ωB97M-V//ωB97X-D3(BJ) predicts that gaseous OsBr (name: osmium monobromide) has an E_el(S = 5/2) − E_el(S = 3/2) of 0.26 eV.
PBE0-D3(BJ)//ωB97X-D3(BJ) gives gaseous RuFCl⁺ (quartet, cation of: chlorofluororuthenium) an E_el(S = 5/2) − E_el(S = 3/2) of 0.04 eV.
B2GP-PLYP-D3(BJ)//ωB97X-D3(BJ) gives gaseous W(N2)⁻ (quartet, anion of: (dinitrogen)tungsten) (remark: a ground state's spin is unsure) an E_el(S = 5/2) − E_el(S = 3/2) of -0.01 eV.
r2SCAN-D4//ωB97X-D3(BJ) gives gaseous RuI3 (name: ruthenium triiodide) an E_el(S = 5/2) − E_el(S = 3/2) of 0.15 eV and an electronic energy of the doublet relative to the quartet of 0.49 eV.
ωB97M-V//ωB97X-D3(BJ) gives gaseous MnH(CO)4⁺ (quartet, cation of: tetracarbonylhydridomanganese) (remark: a ground state's spin is unsure) an E_el(S = 5/2) − E_el(S = 3/2) of 0.20 eV and an electronic energy of the doublet relative to the quartet of 0.24 eV.
PBE0-D3(BJ)//ωB97X-D3(BJ) gives gaseous CoO2 (name: cobalt dioxide) (remark: a ground state's spin is unsure) an E_el(S = 5/2) − E_el(S = 3/2) of 0.13 eV.
B2GP-PLYP-D3(BJ)//ωB97X-D3(BJ) gives gaseous FeO⁻ (quartet, anion of: iron monoxide) an E_el(S = 5/2) − E_el(S = 3/2) of 0.00 eV.
B2GP-PLYP-D3(BJ)//ωB97X-D3(BJ) gives gaseous MoO⁻ (quartet, anion of: molybdenum monoxide) (remark: a ground state's spin is unsure) an E_el(S = 5/2) − E_el(S = 3/2) of 0.15 eV.
B2GP-PLYP-D3(BJ)//ωB97X-D3(BJ) predicts that gaseous Fe(PF3)⁻ (quartet, anion of: (trifluorophosphine)iron) (remark: spin-contaminated) has an E_el(S = 5/2) − E_el(S = 3/2) of 0.40 eV.
B2GP-PLYP-D3(BJ)//ωB97X-D3(BJ) gives gaseous NbF⁻ (quartet, anion of: niobium monofluoride) (remark: a ground state's spin is unsure) an E_el(S = 5/2) − E_el(S = 3/2) of 0.29 eV.
B2GP-PLYP-D3(BJ)//ωB97X-D3(BJ) gives gaseous W(NMe2) (name: (dimethylamido)tungsten) an E_el(S = 5/2) − E_el(S = 3/2) of 0.47 eV.
PBE0-D3(BJ)//ωB97X-D3(BJ) predicts that gaseous FeI2(CO)⁺ (quartet, rearranged, cation of: carbonyldiiodoiron) has an E_el(S = 5/2) − E_el(S = 3/2) of 0.16 eV.
r2SCAN-D4//ωB97X-D3(BJ) gives gaseous Fe(C4H6)⁻ (quartet, anion of: (butadiene)iron) (remark: a ground state's spin is unsure) an E_el(S = 5/2) − E_el(S = 3/2) of 0.17 eV.
B2GP-PLYP-D3(BJ)//ωB97X-D3(BJ) gives gaseous MnH(CO)⁻ (quartet, anion of: carbonylhydridomanganese) an E_el(S = 5/2) − E_el(S = 3/2) of 0.09 eV.